First-principles data

PBEsol ΔSCF on r2SCAN+rVV10 geometries gives a surface Zr atom (bonded to 6 O, and to Cl of the adsorbate; 1.1 Å below the adsorbate-free surface's top heavy atom; one of 2 alike) beside intact adsorbed SiHCl3 on ZrO2(-111) (monoclinic, clean surface) (coverage 0.75 per nm²) (remark: its lab check passed, but had no case like this; at best metastable, as a reacted form is lower; less sure for a transition metal in a compound) a core-level Zr 3d5/2 binding-energy shift (relative to the substrate's own line) of 0.08 eV.
HSE06 ΔSCF on r2SCAN+rVV10 geometries predicts that a Zr atom (in C9H17N2Zr; bonded to 2 N and 5 C, and to O of the surface) of the adsorbed product of the step O-H* + ZrCp(NMe2)3 → O-Zr(C5H5)(NMe2)2* + HNMe2 on (2×1)-reconstructed Ge(100) surface with one Ge–OH and one Ge–H per dimer, all Ge–OH on the same side of the row (coverage 0.78 per nm²) (remark: not checked against measurements; the product may have lower forms; less sure for a transition metal in a compound) has a core-level Zr 3d5/2 binding-energy shift (relative to Zr bonded to 3 N and 5 C in gaseous ZrCp(NMe2)3) of -0.26 eV.